First-principles data

HSE06 run on Mg₂TiON₂ (No. 164) finished: HSE06-calculated scattering efficiency S of the strongest Raman band above 50 cm⁻¹ = 705.3 10⁻⁹ per cm and steradian, total Raman scattering efficiency above 50 cm⁻¹ (HSE06, LO modes excluded) = 1570.9 10⁻⁹ per cm and steradian, fraction of the total integrated Raman intensity in the strongest peak (HSE06) = 45 %, ω_max(Γ) in HSE06 without LO-TO splitting = 741 1/cm